crystal & case & method & remark & result \\
\hline
gas-phase reaction CH3NHCCH → CH3NCCH + H & - & ωB97M-V//PBE0-D3(BJ) & not checked against measurements & enthalpy of reaction at 298 K 348.5 kJ/mol \\
formation of Rh(SiH3)2Cl(PF3)2 from RhCl(PF3)2 and Si2H6 by gas-phase oxidative addition & - & PW6B95-D3(BJ)//ωB97X-D3(BJ) & the same calculation in ωB97M-V missed its lab check on transition metals' reaction enthalpies; the bond is only partly broken in the product & ΔH$_{rxn}$ at 298 K -127.7 kJ/mol \\
the gas-phase reaction Si(CH3)3(OCH3) + SiH3OH → Si(CH3)3(OSiH3) + CH3OH & second reactant: a molecular model of a lone silanol, in its smallest model; surface modeled: silica & CCSD(T)//ωB97X-D3(BJ) & not checked against measurements & ΔH$_{rxn}$ at 298 K -18.1 kJ/mol \\
gas-phase reaction TiEt4 + NH3 → TiEt3(NH2) + C2H6 & - & ωB97M(2)//PBE0-D3(BJ) & not checked against measurements & enthalpy of reaction at 298 K -119.1 kJ/mol \\
gas-phase reaction Zr(N(CH3)2)3Cp → Zr(N(CH3)2)3 + Cp & - & ωB97M(2)//PBE0-D3(BJ) & not checked against measurements & enthalpy of reaction at 298 K 418.3 kJ/mol \\
the gas-phase abstraction SiH(CH3)3 + O → Si(CH3)3 + OH & - & ωB97M-V//ωB97X-D3(BJ) & - & ΔH$_{rxn}$ at 298 K -30.0 kJ/mol; Δ$_r$G(100 °C, 1 bar) -40.6 kJ/mol; Δ$_r$G(200 °C, 1 bar) -43.4 kJ/mol; Δ$_r$G(300 °C, 1 bar) -46.2 kJ/mol; Δ$_r$G(400 °C, 1 bar) -48.8 kJ/mol \\
oxidative addition reaction Ni(CO)$_3$ + HI → NiHI(CO)$_3$ in the gas phase & - & PW6B95-D3(BJ)//ωB97X-D3(BJ) & the same calculation in ωB97M-V missed its lab check on transition metals' reaction enthalpies; the path may end in a higher isomer of the product & ΔH$_{rxn}$ at 298 K -16.2 kJ/mol \\
gas-phase reaction SiH2Br2 → SiBr2 + H2 & - & rev-vdW-DF2//PBE0-D3(BJ) & not checked against measurements & enthalpy of reaction at 298 K 114.3 kJ/mol \\
gas-phase reaction HCl + Si(OCH3)(OSiH3)3 → CH3OH + SiCl(OSiH3)3 & second reactant: a molecular model of a methoxy group; surface modeled: silica & PW6B95-D3(BJ)//ωB97X-D3(BJ) & not checked against measurements & ΔH$_{rxn}$ at 298 K 16.9 kJ/mol \\
gas-phase reaction AsH3 + H2O → AsH2(OH) + H2 & - & CCSD(T)//PBE0-D3(BJ) & not checked against measurements & enthalpy of reaction at 298 K 51.1 kJ/mol \\
gas-phase abstraction Cu(iPr-amd) + OH → Cu(CH3CH(CH3)NC(CH3)NC(CH3)CH3) + H2O & iPr-amd: N,N'-diisopropylacetamidinate & ωB97M-V//ωB97X-D3(BJ) & this method missed its lab check on transition metals' reaction enthalpies & ΔH$_{rxn}$ at 298 K -146.6 kJ/mol; Δ$_r$G(100 °C, 1 bar) -147.7 kJ/mol; Δ$_r$G(200 °C, 1 bar) -148.6 kJ/mol; Δ$_r$G(300 °C, 1 bar) -149.7 kJ/mol; Δ$_r$G(400 °C, 1 bar) -150.8 kJ/mol \\
gas-phase reaction MoOF → MoO + F & - & r²SCAN-D4//PBE0-D3(BJ) & - & enthalpy of reaction at 298 K 586.5 kJ/mol \\